Simulation summary

formula & space group & case & measured & theory & remark & result \\
\hline
Na7K2Sb3 & P-3m1 & (10-11) surface & - & DFT (r2SCAN) & - & ionization potential (IP) 2.3 eV \\
AlBe3Mn12Nb8 & P2/m & - & - & DFT (r2SCAN) & - & shear modulus G 94 GPa; Young's modulus E 216 GPa \\
Sn3InSb & C2/m & - & - & r²SCAN+rVV10 & - & shear modulus G 23 GPa; Young's modulus E 60 GPa \\
SiO2 & C2 & - & SiO2 (α): formation enthalpy = -910.86 kJ/mol (298 K) & r²SCAN+rVV10 & - & heat of formation -3.0 eV per atom \\
ordered Ga0.5Al0.5OHF2 & Imma & - & - & hybrid DFT (HSE06) & - & mean atomic volume 13 Å3/atom \\
chalcopyrite GaCuS2 & I-42d & - & band gap = 2.4 eV (chalcopyrite, direct) & hybrid DFT (HSE06) & - & calculated electronic band gap 2.1 eV \\
Zr3SrCS5 & P21/c & - & - & DFT (r2SCAN) & - & density 4.29 g/cm3; energy relative to the most stable decomposition products 27 meV/atom; cohesion energy 5.92 eV per atom; electronic density of states at the Fermi level N(E_F) 0.12 per eV per atom \\
YPSe3 & P-1 & - & - & r²SCAN+rVV10 & - & calculated min. direct gap 1.44 eV \\
Ta2Mg3N4 & C2/m & - & - & DFT (r2SCAN) & - & mean atomic volume 12 Å3/atom \\
In5Cs9Si7O26 & P1 & - & - & r²SCANh & - & calculated min. direct gap 1.97 eV; density 4.97 g/cm3; energy relative to the most stable decomposition products 97 meV/atom \\
Mo2CrFe3O12 & P-1 & - & - & r²SCAN+U & - & net magnetization 0.0 μ_B/atom \\
ordered MnSe0.5S0.5 & P-6m2 & - & - & DFT (r2SCAN) & - & mean atomic volume 18 Å3/atom \\
Fe5Ti4Gd & P4/mmm & transition: Curie & - & r²SCAN disordered spins & - & mean-field Curie temperature from disordered local moments 678 K \\
Ba2Sb2Te5 & Pnma & - & - & DFT (r2SCAN) & - & mean atomic volume 38 Å3/atom \\
CuSc2TaN4 & P63/mmc & - & - & DFT (r2SCAN) & - & density 6.04 g/cm3; energy relative to the most stable decomposition products 297 meV/atom; cohesion energy 6.10 eV per atom \\
half-Heusler MnCoSb & F-43m & - & - & DFT (r2SCAN) & - & density 7.83 g/cm3; energy relative to the most stable decomposition products 50 meV/atom; cohesion energy 3.62 eV per atom; electronic density of states at the Fermi level N(E_F) 0.68 per eV per atom \\
CoNiTe3 & P312 & - & - & r²SCAN+rVV10 & - & heat of formation -0.2 eV per atom \\
HfSi6 & Cmcm & - & - & DFT (r2SCAN) & - & mean atomic volume 18 Å3/atom \\
MnCrTiC & P4/nmm & - & - & DFT (r2SCAN) & - & bulk elastic modulus 117 GPa \\
cubic perovskite BaMoO3 & Pm-3m & double counting: following, bands: r2scan, kelvin: 600 & - & r²SCAN+DMFT at 600 K & - & magnetic-ion contribution to the states at the poorer edge of the DMFT gap (0 if there is no gap or a wide band sets it) 0.00 % \\
Ra2Sb2Te3 & R-3m & (01-15) surface & - & r²SCAN+rVV10 & - & surface energy γ 0.3 J m-2 \\
Rh2FeCuO5 & P63/mmc & - & - & r²SCAN+U & - & spin-spiral stabilization energy relative to the most stable collinear configuration 18.0 meV per magnetic atom; spin-spiral wavelength λ 5 Å; deviation from collinearity of the nearest mutually rotated spins in the spin spiral 60 °; spin-spiral rotation angle per unit length 755 ° per nm \\
Sm2Mn2AlGe2Si & Amm2 & - & - & DFT (r2SCAN) & - & density 6.49 g/cm3; electronic density of states at the Fermi level N(E_F) 0.376 per eV per atom \\
BeScCCl & P63mc & - & - & DFT (r2SCAN) & - & calculated min. direct gap 2.91 eV \\
VY11B18O3 & P3m1 & - & - & DFT (r2SCAN) & - & density 5.35 g/cm3; energy relative to the most stable decomposition products 60 meV/atom; cohesion energy 6.22 eV per atom; electronic density of states at the Fermi level N(E_F) 0.30 per eV per atom \\
Bi2CrS4 & P63/mmc & - & - & r²SCAN+rVV10 & the magnetic order is undecided & maximum atomic magnetic moment μ_max 3.16 Bohr magnetons; volume magnetization μ_0M 0.00 T; abs((N_↑ − N_↓)/(N_↑ + N_↓)) at E_F 0.00 %; lowest energy among non-FM spin configurations, referenced to FM -2 meV per magnetic atom \\
Al2GaCo & P63cm & - & - & DFT (r2SCAN) & - & mean atomic volume 14 Å3/atom \\
CaMgCu2As2 & P21/m & - & - & DFT (r2SCAN) & - & mean atomic volume 18 Å3/atom \\
B2O2S & P21/c & - & - & r²SCAN+rVV10 & - & density 1.96 g/cm3; energy relative to the most stable decomposition products 73 meV/atom; cohesion energy 6.08 eV per atom \\
Be3Mg2Cs2F12 & P213 & (1 1 1) surface & - & DFT (r2SCAN) & - & surface energy γ 0.7 J m-2 \\
double perovskite OsNd2LiO6 & - & - & - & hybrid DFT (HSE06) & 4f levels left out & calculated min. direct gap 2.43 eV \\
Mg3Co2 & P4132 & (100) surface & - & DFT (r2SCAN) & - & surface energy γ 1.2 J m-2 \\